MoP (space group P$\bar{6}$m2), Cu$_{\mathrm{i}}$
functional: optB86b-vdW on r²SCAN geometries
remark: not checked against measurements
heat of solution of Cu from bulk copper: 3.29 eV